AM05 gives trigonal Sc2MnCo2Sn (space group No. 164) a mean density of states in a window of roughly ±0.2 eV centred on EF of 0.797 states/eV per atom, a spin polarisation near the Fermi level of -19.48 % and a largest local magnetic moment (spin contribution) of 3.170 μ_B.